[r²SCAN (on a learned potential's structures, which DFT didn't relax again where its forces were small, with any size correction from that potential's own relaxations)] ZrCu2GeS4 (#6), ion: Cu, by: vacancy, directions: 1: Em(V_Cu) = 0.39 eV